| crystal | system | theory | remark | surface stress along the cell's 4.95 Å edge (positive if tensile) [N/m] | surface stress perpendicular to the cell's 4.95 Å edge (positive if tensile) [N/m] | magnitude of the shear surface stress along the cell's 4.95 Å edge [N/m] |
|---|---|---|---|---|---|---|
| a free-standing (001) film of 5 cation layers cut from non-polar orthorhombic (Pbcn) Hf0.5Zr0.5O2 | indexed on a 5.0 × 5.7 × 5.2 Å cell, Hf and Zr in alternate planes, bare | r2SCAN+rVV10 | not checked against measurements | 1.29 | -1.58 | 0.00 |